Simulation summary

[r²SCAN+rVV10] layered hexagonal (held flat) Al0.75Sc0.25N with O on 6.25% of anion sites and compensating vacancies on 2.08% of cation sites, clamped to the wurtzite phase's (0001) plane at 0% biaxial strain, one quasi-random Al35Sc12N45O3 cell: mean q_B(Al) = 2.52 e, mean q_B(Sc) = 1.86 e, mean q_B(N) = -2.35 e, mean q_B(O) = -1.61 e